Calculated properties

r2SCAN+rVV10 gives the (101) facet of In$_2$SnTe in I-42d, No. 122 (a half-occupied layer of In termination above Te) an outer atoms move out from slab middle (In) of -0.78 Å.

r2SCAN meta-GGA gives the (001) facet of Ta$_4$W$_3$Fe in Pmmm, No. 47 (TaW termination above TaW and TaW) a work function of 4.87 eV.